Computed values

Crystal & Symmetry & System & Method & Remark & Result \\
\hline
(110) D03 FeCo$_{3}$ surface & - & - & RPBE & on (110), next to Co & barrier to splitting adsorbed H2 in RPBE 0.11 eV; transition-state energy for splitting H2 in RPBE -0.05 eV \\
Fe-Rh-Ga compound FeRh$_{6}$Ga$_{5}$ & Cmmm, no. 65 & (010) facet & RPBE & on (010), next to Rh & barrier to splitting adsorbed H2 in RPBE 0.08 eV; energy of H2's fragments side by side in RPBE -0.14 eV \\
molybdenum nickel phosphide (MoNiP$_{2}$) & P6$_{3}$/mmc, no. 194 & (0001) facet & RPBE & on (0001), next to Ni & barrier to splitting adsorbed H2 in RPBE 0.36 eV; energy of H2's fragments side by side in RPBE -0.25 eV \\
Ho-Cr-Al compound HoCr$_{4}$Al$_{8}$ & I4/mmm, no. 139 & (100) facet & RPBE & on the Al side of (100), next to Cr & barrier to splitting adsorbed H2 in RPBE 0.05 eV; transition-state energy for splitting H2 in RPBE -0.27 eV \\
Ni-Cu-Al compound Ni$_{6}$CuAl & P4/mmm, no. 123 & (112) facet & RPBE & on (112), next to Ni & barrier to splitting adsorbed H2 in RPBE 0.08 eV; transition-state energy for splitting H2 in RPBE -0.03 eV \\